Within r2SCAN meta-GGA, AcNb2O6 (space group P4/mmm) is found to have a ΔE$_f$ of -3.20 eV per atom. Within r²SCAN+rVV10, SnO (space group R3) is found to have a ΔE$_f$ of -1.34 eV per atom. As measured, SnO (P4/nmm) has a formation enthalpy of -285.8 kJ/mol (298 K).